First-principles data

MACE-MPA-0 (machine-learned potential) predicts that Al₄InPAs₄ [Imm2, no. 44] has an elastic Debye temperature of 340.5 K.

hybrid DFT (HSE06) gives AlCu₂Pt₂ [R3̄m, no. 166] a calculated band gap of 0.00 eV.

MACE-MPA-0+D3(BJ) (machine-learned potential) gives Sn₂La₂O₅Se₂ [I4/mmm, no. 139] a volume of 18.7 Å³/atom.

DFT (r2SCAN) predicts that CaNiF6 [R-3] has an elastic constant C33 of 70.43 GPa, an elastic constant C44 of 35.41 GPa, a longitudinal speed of sound in a polycrystal of 4.054 km/s, a transverse speed of sound in a polycrystal of 2.317 km/s and an elastic Debye temperature of 328.9 K.

DFT (r2SCAN) gives vacancy-ordered double perovskite cesium hexaiodoplatinate(IV) (+0.75% (111) biaxial strain) an energy relative to the unstrained cell of 0.275 meV/atom and a mean in-plane stress, positive in tension of 0.159 GPa.

v2-sregTM gives Ni₂Mn₃Y [P6/mmm, no. 191] (remark: not the ground state) a density of states within about 0.2 eV of the Fermi level of 0.965 states/eV per atom, a spin polarisation near the Fermi level of -1.18 % and a largest spin moment on one atom of 1.417 μB.

MACE-MPA-0 (machine-learned potential) gives dibarium germanate (Ba₂GeO₄) [I4/mmm, no. 139] an energy of formation of -2.44 eV/atom.

DFT (PBEsol) gives BiCuCa [Pnma, no. 62] an elastic Debye temperature of 235.5 K.

DFT (PBEsol) predicts that Pd12Sn3Sb [Fmm2] has a density of states within about 0.4 eV of the Fermi level of 0.442 states/eV per atom.

hybrid DFT (HSE06) predicts that Cd₃Ru₂Y [P6/mmm, no. 191] has an energy of formation of 0.14 eV/atom.

LAK gives TiCaSeO₆ [P3̄1m, no. 162] a density of states within about 0.4 eV of the Fermi level of 0.409 states/eV per atom, a spin polarisation near the Fermi level of -52.56 % and a largest spin moment on one atom of 0.173 μB.

PET-OMat-S (machine-learned potential) gives CsTaCl6 [C2/m] (remark: without LO-TO splitting) a top optical phonon of 363 cm-1.